The point defect Na_{Zn} in Zn₄SeS₃ (space group P4̄3m, #215) (chemically ordered alloy) was studied in HSE06 (remark: this charge state isn't settled), where its nearest-neighbour Na–S distance, charge state +1 equals 2.56 Å, its off-center distance of the Na dopant, charge state +1 equals 1.50 Å, its nearest-neighbour Na–S distance, charge state -1 equals 2.54 Å and its off-center distance of the Na dopant, charge state -1 equals 0.14 Å.